First-principles data

Cs<sub>2</sub>NaCrI<sub>6</sub> (#164) | r²SCAN | maximum local moment m<sub>max</sub> 3.12 Bohr magnetons | μ<sub>0M</sub> 0.00 T | magnetic energy difference ΔE = E<sub>other</sub> − E<sub>FM</sub> (lowest-energy other order) -3 meV per magnetic atom
CsCl-type TlI (#221) | r²SCAN | calculated E<sub>g</sub> (direct) 2.49 eV; vs experiment: TlI (Cmcm): band gap 2.8 eV
SrCo2O3 (Cmcm) | r²SCAN+U | mass density 5.59 g/cm3
PaC (Fm-3m) | r²SCAN | mass density 12.27 g/cm3 | energy relative to competing phases -52 meV/atom | cohesive energy of the solid 7.57 eV/atom | Fermi-level density of states 0.77 per eV per atom